Simulation summary

ZrCr2Al4 (I4/mmm), (101) surface, 3.9 Å film | DFT (LDA) (remark: doubtful: it includes the strain energy of another functional's geometry) | surface energy per unit area: 1.78 J/m^2